Crystal & Space group & Functional & Calculated band gap [eV] \\
\hline
tetragonal CoLaAs2 & P4/nmm & PBEsol+DMFT & 0.00 \\